First-principles data

At the r2SCAN level, Mo3Pd (space group No. 223) shows a net spin moment of 0.00 Bohr magnetons per atom. According to r2SCAN, Ti3SiO (space group No. 63) has a net spin moment of 0.00 Bohr magnetons per atom. According to r²SCAN+rVV10, benjaminite Ag3Bi7S12 has a net spin moment of 0.00 Bohr magnetons per atom. At the HSE06 level, SrCa4O5 (space group No. 12) shows a net spin moment of 0.00 Bohr magnetons per atom. According to r2SCAN, CaPbTe2 (space group No. 123) has a net spin moment of 0.00 Bohr magnetons per atom. According to r2SCAN, MgHgCd2S4 (space group No. 121) has a net spin moment of 0.00 Bohr magnetons per atom. At the r2SCAN level, Zr3C2Bi (space group No. 194) shows a net spin moment of 0.00 Bohr magnetons per atom. At the r2SCAN level, Li4BaPd2 (space group No. 139) shows a net spin moment of 0.00 Bohr magnetons per atom.